Simulation summary

Al1 Pt6 Zr1 (P4/mmm, tetragonal), neutral Zr on the Pt site (next to 4 Al and 8 Pt), 32-atom cell by PBEsol -> density of states within about 0.4 eV of the Fermi energy 0.350 states/eV per atom
6H-BaRuO3, N replacing O (site 1 of 2), 1 in 18 by optB88-vdW -> density of states within about 0.4 eV of the Fermi energy 0.633 states/eV per atom
monoclinic La2CoMnO6 (010) surface, 10.8 Å film by PBEsol+DMFT -> calculated bandgap 1.46 eV
Ba2 Cu1 Ge3 (Fmmm, orthorhombic), neutral Cu on the Ge site (site 1 of 2), 24-atom cell by r²SCAN -> density of states within about 0.4 eV of the Fermi energy 0.422 states/eV per atom
Ag4 Se5 Sn1 (I4/m, tetragonal), neutral Se on the Ag site, 40-atom cell by HSE06 -> density of states within about 0.4 eV of the Fermi energy 0.331 states/eV per atom
Pt9 Sn1 Zn2 (P4/mmm, tetragonal), Au replacing Pt (site 1 of 4), 1 in 18 by HSE06 (remark: doubtful: it includes the strain energy of another functional's geometry) -> ΔE_sub 0.62 eV
Ag2 Ga9 Mg3 (C2/m, monoclinic) by r²SCAN -> formation energy from the elements -0.06 eV atom⁻¹
Ga8Se3S5 (P1), neutral Ga vacancy (site 2 of 8), 32-atom cell, from the pure elements by PBEsol+D3 (remark: doubtful: it includes the strain energy of another functional's geometry) -> E_form 2.25 eV
Ga3 La1 Ru2 (P6/mmm, hexagonal), Ge replacing Ga, 1 in 18 by r²SCAN -> ΔE_sub 0.19 eV
Mo1 Pd5 (10-10) surface (P-62m, hexagonal), 12.4 Å film by PBEsol -> density of states within about 0.2 eV of the Fermi energy 0.996 states/eV per atom
CaIn2Bi2 (P63/mmc), (0001) surface, 9.2 Å film by HISS (remark: doubtful: it includes the strain energy of another functional's geometry) -> surface energy 0.72 J/m^2
Lu1 O4 Y1, (010)-oriented slab, about 7 Å thick (on the ordered crystal's own axes), with La for the outermost Lu by r²SCAN -> EA 0.84 eV
As2 Au4 Ba1, (100)-oriented slab, about 12 Å thick (on the ordered crystal's own axes), with Cu for the outermost Au by r²SCAN -> density of states within about 0.2 eV of the Fermi energy 0.344 states/eV per atom
Mg2 Pb2 S3 Se1 (Pm, monoclinic) by HSE06 -> calculated largest energy gap near the Fermi level 1.323 eV, calculated highest occupied to lowest unoccupied eigenvalue gap 1.323 eV
Bi3 Br1 O4 (P4/mmm, tetragonal), neutral interstitial Bi, 32-atom cell, from the pure elements by MACE-MPA-0+D3(BJ) (machine-learned potential) -> E_form 4.79 eV
Ru1 Ti3 Zn2 (101) surface (P4/mmm, tetragonal), 8.8 Å film by PBEsol -> work function Φ 3.87 eV
Si6 Ta1 Ti2 (C222, orthorhombic) by r²SCAN-L (remark: doubtful: it includes the strain energy of another functional's geometry) -> formation energy from the elements -0.41 eV atom⁻¹
As4 Ca2 Cu1 Pt3 (P-4m2, tetragonal), neutral As vacancy (site 3 of 3), 30-atom cell, from the pure elements by PET-OMat-S (machine-learned potential) -> E_form 2.13 eV
Mo1 N1 Ta1 (P4/nmm, tetragonal), Nb replacing Ta, 1 in 8 by HISS -> density of states within about 0.4 eV of the Fermi energy 0.202 states/eV per atom
K2LiCrF6 (Fm-3m), Tl substituting for K, 1 in 8 by PBEsol+U -> total magnetization of the cell 12 Bohr magnetons, largest local magnetic moment (spin contribution) 2.839 Bohr magnetons
MgLa2YO (P4/mmm), neutral La-on-Mg antisite, 40-atom cell, from the pure elements by LDA (remark: doubtful: it includes the strain energy of another functional's geometry) -> E_form 0.58 eV
C3 Ta5 V1 (P3m1, trigonal) by r²SCAN -> lattice parameter along the a axis 3.083 angstrom, c 14.59 angstrom
Ba2NH (P-3m1) by RS-DDH -> calculated bandgap 2.56 eV
Ca1 H4 O4 P2 (C2/c, monoclinic), neutral P vacancy, 44-atom cell by rVV10 -> calculated largest energy gap near the Fermi level 2.527 eV, calculated highest occupied to lowest unoccupied eigenvalue gap 1.249 eV
GeSH2 (Cm), neutral S-on-Ge antisite, 36-atom cell, from the pure elements by r²SCAN (remark: doubtful: it includes the strain energy of another functional's geometry) -> E_form 2.29 eV
TlCdCrCl6 (P312) by PBEsol -> directionally averaged hole effective mass (harmonic mean) 3.434 m_0, shear modulus (VRH average) 7.91 GPa, polycrystalline Young's modulus (Hill) 21.15 GPa, elastic stiffness constant C11 43.14 GPa, elastic stiffness constant C12 24.43 GPa, elastic stiffness constant C13 15.34 GPa
Ca1 Fe1 Mn1 Si2 (100) surface (I-4m2, tetragonal), 7.7 Å film by HISS (remark: doubtful) -> spin polarization P close to the Fermi level 39.90 %
Ge2 In3 Mg3 Ni1 (10-10) surface (P-62m, hexagonal), 12.5 Å film by LDA (remark: doubtful: it includes the strain energy of another functional's geometry) -> surface energy 0.72 J/m^2
Cl2 In2 S5 Sb4 Se3 (P1, triclinic) by PET-OMAD-S (machine-learned potential) -> S-wave velocity of the polycrystalline material 2.183 km s⁻¹, θ_D from the mean sound velocity 254.4 K
Cr8 Ga1 Ta3 (P3m1, trigonal), Fe replacing Cr (site 2 of 4), 1 in 24 by r²SCAN -> lattice parameter along the a axis 4.818 angstrom, c 7.948 angstrom, mean distance between the dopant and its 6 nearest neighbours 2.423 angstrom, volumetric strain based on volume per atom -0.413 %
Fe2 O6 Sn1 Tl1 (R3, rhombohedral), Si replacing Sn, 1 in 4 by PBEsol -> ΔE_sub -2.47 eV
N1 O1 Y2 (R-3m, rhombohedral) by r²SCAN -> formation energy from the elements -2.61 eV atom⁻¹